| compound | space group | case | functional | remark | result |
|---|---|---|---|---|---|
| monoclinic BiSbNb2O8 | Cm, no. 8 | 2/2 superlattice | MS0 | - | photon energy at which the absorption coefficient reaches 10 μm⁻¹ 3.505 eV; 589 nm reflectivity 20.54 %; n at 589 nm 2.658; extinction coefficient at 589 nm 0.000; n at 193 nm 1.953; extinction coefficient at 193 nm 1.803 |
| trigonal Cu2C2N2SeS | P3m1, no. 156 | 1/1 superlattice | r2SCAN-L | - | volume per atom 18.4 A^3/atom |
| HfSSe | - | two-dimensional (2D) nanosheet, bilayer, one layer rotated by 180°, Se directly above S | GGA-PBEsol | - | ionization potential 5.92 eV |
| orthorhombic SnPbO2 | Pmm2, no. 25 | 3/3 superlattice | r2SCAN+D3(BJ) | - | average bond length from Pb to its 4 closest atoms 2.338 Å |
| orthorhombic Co3Ni3Pt2 | Pmmm, no. 47 | 1/1 superlattice | PBEsol+SOC | - | net spin moment 0.99 μ_B/atom |
| rhombohedral Ac2H2ClFI2 | R3m, no. 160 | 1/1 superlattice | r2SCAN+D3(BJ) | - | D_calc 6.169 g/cm³; average nearest-neighbour interatomic distance 2.766 Å; a-axis lattice constant 4.265 Å; lattice parameter c 39.19 Å; average bond length from Cl to its 6 closest atoms 2.998 Å; average bond length from F to its 6 closest atoms 2.635 Å |
| tetragonal Ga4PN2Sb | I-4, no. 82 | - | MVS | - | electron effective mass m* 0.15 m0 |
| orthorhombic YZrCoNiAl | Pmm2, no. 25 | 1/1 superlattice | r²SCAN | - | D_calc 6.293 g/cm³; average nearest-neighbour interatomic distance 2.561 Å; a-axis lattice constant 4.109 Å; lattice constant b 5.301 Å; lattice parameter c 7.868 Å; average bond length from Co to its 10 closest atoms 2.717 Å |
| tetragonal Hg2SeS | P-4m2, no. 115 | 1/1 superlattice | Stillinger-Weber (force field) | - | bulk modulus B0 59 GPa |
| tetragonal U2AsPS2 | P4/nmm, no. 129 | 2/2 superlattice | PET-OMat-S (machine-learned potential) | - | volume per atom 19.3 A^3/atom |
| HfZrNb2 | Cmm2 | - | HSE06 | - | volume per atom 20.3 A^3/atom |
| trigonal Hf2NiCu3Ga2 | P3m1, no. 156 | - | r²SCAN | - | DOS within ~0.4 eV of EF 0.412 states/eV per atom |
| tetragonal Au2Ga | I4/mmm, no. 139 | - | RPA@r2SCAN | doubtful: it includes the strain energy of another functional's geometry | formation energy from the elements -0.08 eV atom⁻¹ |
| orthorhombic Fe2CoNi2Ir7 | Cmmm, no. 65 | 1/1 superlattice | r²SCAN | - | net spin moment 0.77 μ_B/atom |
| Ir2SnGe | P-6m2 | 3 + 3 superlattice | GGA-PBEsol | - | DOS within ~0.4 eV of EF 0.396 states/eV per atom |
| tetragonal Cu2AlGaS4 | I-4, no. 82 | 1/1 superlattice | HSE06 | - | calculated band gap 2.64 eV |
| orthorhombic NbWC2 | Pmc2_1, no. 26 | 4/4 superlattice | PBEsol+DMFT | - | largest local d moment surviving at long times in the paramagnet 0.115 μ_B; maximum short-time (τ = 0) d-shell moment 1.655 μ_B; quasiparticle mass enhancement 1.043 |
| orthorhombic Hf2Sc4CuAu | Pmmm, no. 47 | 2/2 superlattice | r²SCAN | - | volume per atom 20.8 A^3/atom |
| BaLiCuO2 | P-4m2 | 2 + 2 superlattice | MACE-MPA-0 (machine-learned potential) | - | formation energy from the elements -1.72 eV atom⁻¹ |
| cubic VRu2Zn | Fm-3m, no. 225 | - | r²SCAN | doubtful: two programs disagree under PBEsol | n at 589 nm 5.696; extinction coefficient at 589 nm 4.938; extinction coefficient at 193 nm 2.347 |
| tetragonal MoWCoNi | P4/mmm, no. 123 | 2/2 superlattice | HSE06 | - | calculated band gap 0.00 eV |
| tetragonal WNi3 | P4/mmm, no. 123 | - | RPA@r2SCAN | - | formation energy from the elements 0.09 eV atom⁻¹ |
| monoclinic Sc6HfZr | Pm, no. 6 | 1/1 superlattice | r²SCAN | - | volume per atom 24.3 A^3/atom |
| orthorhombic TiPdSi | Pnma, no. 62 | - | mBEEF | doubtful: it includes the strain energy of another functional's geometry | formation energy from the elements -0.90 eV atom⁻¹ |